Computed values

## Tl₃NbSe₄ in #217, (111) surface, outermost layer 3 Se, subsurface Tl₃Nb and 3 Se, from the bulk band edges
DFT-HSE06 results
ionisation energy: 6.2 eV

## La₃ZnGaSe₇ in #173, Se vacancy (V_Se), site 6c at 0.09 0.57 0.73
r2SCAN+rVV10 with HSE06 band edges results
remark: further charges may be stable
(2+/0) thermodynamic transition level above the valence band edge: 0.91 eV
(2+/0) thermodynamic transition level below the conduction band edge: 1.54 eV

## Cu₂ZnSnSe₂S₂ in #42, (010) surface, outermost layer Se, subsurface 2 Cu
DFT-r2SCAN results
WF: 5.6 eV

## Gd2S3-type Y2O3 in Pnma, Zr on Y's site, site 4c at 0.26 0.25 0.95, in the growth that favours it most
r2SCAN with HSE06 band edges results
remark: further charges may be stable
E_form at the VBM (q = +1): -3.56 eV

## Li₄SeO₅ in #15, C atom occupying an O lattice site (C_O), site 8f at 0.09 0.18 0.93
r2SCAN with HSE06 band edges results
remark: further charges may be stable
number of singly occupied orbitals in the +2 charge state: 0.00
number of singly occupied orbitals in the +1 charge state: 1
number of singly occupied orbitals in the 0 charge state: 0.00

## fingerite (Cu₁₁V₆O₂₆), Cu and V on each other's sites, charge: 0
DFT-r2SCAN results
remark: ends as another defect, in which an exchanged atom lies far from the site that it was given
energy required to interchange two atoms on nearby lattice sites: 2.40 eV

## Cu2HgGe0.4Sn0.6S4 in I-42m, random alloy
DFT-r2SCAN results
cell volume per atom: 21 Å^3/atom

## NdNi2Si2 in I4/mmm, (101) surface, ending in half a plane of Nd over Ni
DFT-r2SCAN results
vertical relaxation of surface neodymium (negative towards the centre of the slab): -0.18 Å

## CuGa₂AsSe₂ in #119, Mg atom occupying a Cu lattice site (Mg_Cu), in the growth that favours it most
r2SCAN with HSE06 band edges results
E_form at the VBM (q = +1): -0.16 eV
E_form at the VBM (q = 0): 0.71 eV

## La3WO7 in P21/m, (12-1) surface, ending in half a plane of O over O and O
r2SCAN+U results
vertical relaxation of surface oxygen (negative towards the centre of the slab): -0.22 Å

## LaFeSi₂ in #63, neutral Fe vacancy (V_Fe), Fe-rich
DFT-r2SCAN results
defect formation energy: 1.2 eV

## θ-Al₂O₃, Hf-Hf pair (Hf_Al–Hf_Al)
PBE0 results
association energy ((Hf_Al–Hf_Al)•• formed from Hf_Al• + Hf_Al•, positive if bound): -0.40 eV
association energy ((Hf_Al–Hf_Al)• formed from Hf_Al× + Hf_Al•, positive if bound): 0.52 eV
association energy ((Hf_Al–Hf_Al)× formed from Hf_Al× + Hf_Al×, positive if bound): 0.96 eV